Computed values

We ran r2SCAN+U on the La5MnO16Os3(010) surface [#2] (O termination above O, O, La, LaOs, La, O, O, 2 O, O, 2 O and Os and, on the other side, 2 O termination above 2 O and OsO) and found that its surface energy γ̄ (mean of top and bottom surfaces) is 1.45 J/m2, its energy of filled surface states above the top of the valence band is 0.61 eV and its mean surface stress (fxx + fyy)/2 (tension positive) is 0.0 N/m. We ran r2SCAN on the (11-1) surface of Ag4MnGe2S7 [Cc] (ending in S over Ag, from the bulk band edges) and found that its ionization potential (IP) is 5.86 eV. We ran r2SCAN on the AgCuGa2Se4(110) surface [#82] (AgGaSe2 termination above Se, from the bulk band edges) and found that its ionization potential (IP) is 5.28 eV. When the Ca9O2Sn3(10-10) surface [#164] (CaSn termination above 2 Ca, from the bulk band edges) is calculated with HSE06, the ionization potential (IP) is 3.62 eV. We ran r2SCAN with HSE06 band edges on C_O in delafossite AgO2Rh [#166] (at the chemical potential limit most favorable to the defect) (remark: further charges may be stable) and found that its formation energy (EF = Eg/2) is 4.09 eV. We ran r2SCAN with HSE06 band edges on Vac_O in O2RbTm [#166] (at the chemical potential limit most favorable to the defect) (remark: further charges may be stable) and found that its formation energy in the +2 charge state with the Fermi level at the valence band maximum is -3.83 eV, its formation energy in the +1 charge state with the Fermi level at the valence band maximum is -1.18 eV and its formation energy in the 0 charge state with the Fermi level at the valence band maximum is 3.04 eV. When the N3PZr(22-1) surface [#15] (2 N termination above N, from the bulk band edges) is calculated with HSE06, the ionization potential (IP) is 6.98 eV. When Ti_Ta in γ-tantalum oxynitride (4i site at (0.19, 0, 0.8), under the growth conditions most favorable for the defect) is calculated with r2SCAN with HSE06 band edges (remark: further charges may be stable), the formation energy in the -1 charge state with the Fermi level at the valence band maximum is 3.27 eV and the formation energy in the -2 charge state with the Fermi level at the valence band maximum is 6.69 eV.